Calculated properties

crystal	case	method	remark	result
Si	hydrogen interstitial defect paired with platinum at a substitutional site, charge 0, spin 1/2, about Cs symmetry, nucleus: Si with 4 Si at 2.33 to 2.36 Å, 3.91 Å from the atom with the most spin, mean of 2 alike	DFT-HSE06	-	atomic spin population (Voronoi partitioning) 0.037 electrons; atomic s spin population ρs (PAW sphere) 0.002 electrons; net p-electron spin within the atom's projector augmented-wave sphere 0.010 electrons; integrated d spin density inside the atomic PAW sphere 0.003 electrons
tetragonal (P42/nmc) Hf0.5Zr0.5O2 with Y on 3.12% of the cation sites, Ga on 3.12% of the cation sites and compensating vacancies on 1.56% of the O sites	stress-free, one quasi-random Hf15Zr15YGaO63 cell	DFT-r2SCAN	not checked against measurements; the tetragonal cell is distorted, and is tetragonal only on average	mean optical dielectric constant 4.81
amorphous Ga2O3	O atom (bonded to 3 Ga; 2.75 Å from the defect) at an O vacancy holding one H (charge +1; as H on metal; the missing O was bonded to 3 Ga; nearest metals Ga at 1.8 Å, Ga at 1.8 Å, Ga at 2.6 Å, Ga at 3.1 Å and Ga at 3.4 Å)	HSE06 on r²SCAN geometries	such values missed their lab check; a learned potential made the glass	nuclear quadrupole coupling constant C_Q of ¹⁷O 6.70 MHz
the reaction Ti(CH3)Cl* → Ti(CH3)* + Cl* on Al-terminated γ-TiAl(110)	-	harmonic transition-state theory on r²SCAN+rVV10//rev-vdW-DF2	the same calculation in rev-vdW-DF2 missed its lab check on barriers; the energy of spin polarization is rev-vdW-DF2's; the slab's lower magnetic state isn't used	base-10 logarithm of the forward reaction rate constant in s⁻¹ at 200 °C 0.9; base-10 logarithm of the forward reaction rate constant in s⁻¹ at 300 °C 3.0; base-10 logarithm of the forward reaction rate constant in s⁻¹ at 400 °C 4.4; 300 °C reverse rate constant per site at unit coverages, log10(k/s⁻¹) 12.0